Simulation summary

Task: estimate the DFT-PBEsol result for SrYLiSe3 (space group Cmcm).
Answer: mean electronic relative permittivity 6.621 and long-wavelength refractive index (mean over directions) 2.573

Task: estimate the vdW-DF2 result for SnZn<sub>2</sub>O<sub>4</sub> (space group Pbam).
Answer: volume 12.7 Å³ per atom

Q: What does SevenNet-l3i5 (machine-learned potential) give for Sn<sub>2</sub>CdZnMg<sub>2</sub>O<sub>8</sub> (space group Imm2)?
A: The lowest optical phonon at the zone centre (negative if imaginary) is 107.8 cm⁻¹.

Task: estimate the MACE-MPA-0 (machine-learned potential) result for Ga2Al3Se8 (space group C2/m).
Answer: lowest optical phonon at the zone centre (negative if imaginary) 57.14 cm⁻¹

Task: estimate the PET-MAD-S 1.6 (machine-learned potential) result for Mg2STe (space group R3m).
Answer: mean lattice thermal conductivity at 300 K 13.58 W/(m K), lattice thermal conductivity across the c axis at 300 K 14.92 W/(m K), lattice thermal conductivity along the c axis at 300 K 10.90 W/(m K) and mean lattice thermal conductivity at 300 K with a single isotope of each element 14.43 W/(m K)

Q: What does PET-OMAD-S (machine-learned potential) give for Cu<sub>2</sub>GeS<sub>2</sub>Se (space group Imm2)?
A: The volume is 18.9 Å³ per atom.

Q: What does DFT-r2SCAN give for Na2Cu2SSe (space group Amm2) (remark: doubtful)?
A: The hole mass (harmonic mean over directions) is 0.524 m_e.

Task: estimate the r2SCAN+D4 result for MgCaS<sub>2</sub> (space group P4/mmm) ((001) in-plane biaxial strain of +3.6%, no out-of-plane cell relaxation).
Answer: calculated band gap 2.70 eV

Task: estimate the Stillinger-Weber (force field) result for Cd3Zn2Se2Te3 (space group Imm2) (+2% biaxial strain in the (010) plane).
Answer: lowest optical phonon at the zone centre (negative if imaginary) 44.32 cm⁻¹

Q: What does MACE-MPA-0+D3(BJ) (machine-learned potential) give for GaInSc<sub>2</sub>N<sub>4</sub> (space group P3m1) (+1.6% uniaxial deformation along [0001], cell otherwise fixed)?
A: The energy relative to the unstrained cell is 1.849 meV/atom and the uniaxial stress, positive in tension is 2.636 GPa.

Task: estimate the DFT-HSE06 result for Ti<sub>3</sub>Sc<sub>2</sub>N<sub>4</sub> (space group P-3m1).
Answer: calculated band gap 0.00 eV

Task: estimate the WC result for AlCuCoW (space group P4mm).
Answer: calculated band gap 0.00 eV